First-principles data

At the SG4 level, GeIn₂Te [I4̄2d] (remark: without LO-TO splitting) shows a top optical phonon of 240 cm⁻¹.